Simulation summary

crystal, symmetry, method, electronic density of states near the Fermi level (within about 0.2 eV) [states/eV per atom], average vF [10⁵ m/s], Hill-averaged shear modulus GH [GPa], aggregate Young's modulus Y (VRH) [GPa], elastic tensor component C11 [GPa], elastic tensor component C12 [GPa]
MgIrCoAl, F-43m, PBEsol, 0.612, 4.459, 96.07, 243.5, 273.0, 125.0